Formula, Symmetry, Case, Method, Remark, Result
tetragonal Mo1 Si2, "I4/mmm, tetragonal", "C11b structure, under a constant hydrostatic pressure of 8 GPa, in tension along [100], other stresses relaxed, stress and strain counted from the hydrostatic state", r2SCAN, past the first instability in r2SCAN, true tensile stress (at 15% tensile strain) 43.2 GPa; true tensile stress (at 16% tensile strain) 44.2 GPa; true tensile stress (at 17.5% tensile strain) 42.6 GPa; true tensile stress (at 20% tensile strain) 34.9 GPa
dissociation of Ru(TMM)(CO)2* into Ru(CO)2* and TMM* on Ru(0001), -, tmm: trimethylenemethane, r2SCAN+rVV10//rev-vdW-DF2, this method puts whole depositions too far uphill, reaction energy (each species adsorbed separately) -0.56 eV
rutile TiO2, -, "(100) film strained 50% of the way to the lattice of SnO2, space group Pnn2", r2SCAN+rVV10, not checked against measurements, mean bond length of Ti 1.954 Å; shortest bond of Ti 1.874 Å; effective coordination number of Ti 5.5; largest displacement of Ti from its ideal site 0.16 Å; largest displacement of O from its ideal site 0.05 Å
OH/NiAl(110) adsorption system with a bare substrate, -, "coverage 1.08 per nm², intact", r2SCAN+rVV10, a lower site may have been missed, deformation energy of the surface 0.11 eV; deformation energy of the adsorbate 0.01 eV; interaction energy of the deformed adsorbate and surface -3.85 eV; nonlocal dispersion term of the adsorption energy -0.11 eV; zero-point energy change on adsorption 0.12 eV; highest harmonic wavenumber of the adsorbate 3737 cm-1
"amorphous MoO3 with an OH density of 4.1 nm⁻², as a model of native Mo oxide", -, "reaction HfCpCl3 → Hf(C5H5)Cl2* + Cl* (HfCpCl3 = trichloro(cyclopentadienyl)hafnium), 1.46 nm² cell, gas at 10 Pa", transition-state theory on rev-vdW-DF2//r2SCAN+rVV10, "this method missed its lab check on sticking probabilities; from a constrained structure, not a true saddle; one patch of a glass that a learned potential made; the product can fall back, so it assumes a further step that takes 1 s; with estimated vibrations", "log10 of the net rate per site in s⁻¹, ignoring competing reactions (150 °C) -4.8; log10 of the net rate per site in s⁻¹, ignoring competing reactions (250 °C) -6.8; log10 of the net rate per site in s⁻¹, ignoring competing reactions (350 °C) -8.1; log10 of the net rate per site in s⁻¹, ignoring competing reactions (450 °C) -9.1"
rhombohedral Ga1 In1 O4 Zn1, "R3m, rhombohedral", "Si-for-O substitution, on the 3a site with 1 Zn + 3 In neighbours at a mean 2.13 Å", HSE06, a lower state may be missing; an unsure finite-size correction; the host's gap may be too narrow, transition level above valence band (+6/+4) 1.14 eV; transition level below conduction band (+6/+4) 1.89 eV
breaking of the Si–C bond in Si(CH2SiH3)2(OH)-CH2SiH3 (model cluster for SiC or SiCO) by aqueous HF, -, "3 further explicit waters, etchant at 1 mol/L, dissociative path", ωB97M-V/C-PCM//B3LYP-D4, "this method missed its lab check; no saddle was found, so a constrained structure stands in for it", "Gibbs energy of the third transition state relative to the separated reactants (Si-F forms and 3 H transfers, 25 °C) 134.2 kJ/mol"
interstitial O in amorphous In-Ga-Zn oxide (In:Ga:Zn = 4:2:3), -, mean over sites, HSE06, "a learned potential made the glass; not checked against measurements, and a related check on crystals missed; the RPA puts such levels lower in energy", transition level below conduction band (0/-2) 0.75 eV
gas-phase dissociative electron attachment e⁻ + AlEt2Cl → AlEtCl + C2H5⁻, -, -, ωB97M-V//ωB97X-D3(BJ), not checked against measurements, thermochemical threshold energy at 0 K 3.59 eV
Al1 N1, -, "P-for-N substitution, charge +1, spin 1/2, about C3v symmetry, nucleus: Al with 4 N at 1.88 to 1.90 Å, 3.63 Å from the atom with the most spin, mean of 6 alike", PBEsol on HSE06 geometries, -, quadrupole coupling eQVzz/h of ²⁷Al -1.93 MHz; net spin on the atom (in its Voronoi cell) 0.000 electrons
atomic N adsorbed on Si/Ti-terminated C54-TiSi2(131) (axes a < b < c), -, -, rev-vdW-DF2, -, net Bader charge on the adsorbate -1.74 e; work function change on adsorption (one adsorbate per 1.11 nm²) 0.14 eV; highest harmonic wavenumber of the adsorbate 620 cm-1
amorphous SiO2 with 4.1×10¹⁴ OH/cm², -, "reaction [C4H10O3P]* + Mo(cht)(CO)3 → [C4H10O3P]Mo(cht)(CO)2* + CO (Mo(cht)(CO)3 = tricarbonyl(cycloheptatriene)molybdenum) at a full inhibitor layer of butylphosphonic acid (bound by BuPO3H2 + OH* → PC4H10O3* + H2O; 3.4 per nm²), 1.45 nm² cell, gas at 10 Pa", transition-state theory on HSE06-D3(BJ)//r2SCAN+rVV10, not checked against measurements; one patch of a glass that a learned potential made; the separated products may be too high; the slab has a lower form; with estimated vibrations, Arrhenius activation energy of desorption of the gaseous product (250 °C) 0.77 eV; log10 of the rate constant of desorption of the gaseous product in s⁻¹ (250 °C) 7.7
prereaction complex for the ligand exchange IrF6(g) + Al(CH3)2Cl(g) → IrClF5(g) + Al(CH3)2F(g), -, quartet, ωB97X-D3(BJ), -, Al-F distance (bond that the reaction forms) 1.76 Å; Al-F Mayer bond order (bond that the reaction forms) 0.70
clean TiN(100) surface, -, "reaction HfI4 → HfI3* + I*, 1.16 nm² cell", rev-vdW-DF2//r2SCAN+rVV10, not checked against measurements, reaction energy (from the separated reactants to the adsorbed products) -2.40 eV
bare (0001) surface of α-Al2O3, -, "surface O atom (bonded to 3 Al, and to Zr of the adsorbate; 0.1 Å below the adsorbate-free surface's top heavy atom; one of 3 alike) beside reacted ZrCp(NMe2)3 (split into C6H18N3Zr (on Al and O) and C5H5 (on Al)), coverage 0.73 per nm²", r2SCAN+rVV10, other products may be lower, shortest bond length O-Al 1.80 Å; longest bond length O-Al 1.99 Å; bond length O-Zr (to the adsorbate) 2.19 Å
a-In-Ga-O (cation ratio In:Ga = 3:1), -, "In atom (bonded to 6 O; 3.84 Å from the defect) at interstitial H (charge -1; as H on metal; nearest metals Ga at 1.5 Å, In at 2.3 Å, In at 2.5 Å, In at 3.3 Å and Ga at 3.4 Å)", r2SCAN, "such values missed their lab check, which had only other elements; a learned potential made the glass; usually not the lowest form at this charge; includes a lasting rearrangement of the glass", quadrupole coupling C_Q of ¹¹⁵In -130 MHz; field-gradient asymmetry η 0.45